Calculated properties

When the recoil ejection of N from the surface of bare β-Mo2N(001) (outward normal impulse on an outermost nitrogen atom bound to the surface via 5 molybdenum neighbors, 1.44 nm² simulation cell at 0 K) is calculated with r²SCAN molecular dynamics (remark: not checked against measurements), the est. post-escape outward K.E. of N (recoil energy 8.748 eV) is 0.22 eV and the est. post-escape outward K.E. of N (recoil energy 11.86 eV) is 3.45 eV.